[r2SCAN] triclinic LuMoO4Cl (space group P-1): elastic constant (C24) = -2.4 GPa, elastic constant (C25) = 3.4 GPa, elastic constant (C26) = -17.1 GPa, elastic constant (C34) = -4.8 GPa, elastic constant (C35) = 1.9 GPa, elastic constant (C36) = 12.9 GPa